DFT results

crystal  symmetry  case  functional  remark  result
MgY3N  Pm-3m  (001) biaxial strain, ε = +1.5%  r2SCAN  doubtful: the average over energy may be far from the value at the Fermi level itself, and can even change the other way  density of states within about 0.2 eV of the Fermi level 0.927 states/eV per atom
rutile MoO2  -  shear strain of +1.2% between the [110] and [001] directions  r2SCAN  -  density of states within about 0.2 eV of the Fermi level 0.208 states/eV per atom; spin polarisation near the Fermi level 100 %; largest spin moment on one atom 1.365 μB; energy relative to the unstrained cell 0.536 meV/atom; shear stress 1.255 GPa